Simulation summary

CaRuPb2O6 (R-3), +4.5% uniaxial strain along [1-100]
functional: PET-OMat-S (machine-learned potential)
volume: 14 Å^3/atom

RbCaSbBr6 (P312)
functional: r2SCAN+rVV10
calculated band gap: 3.4 eV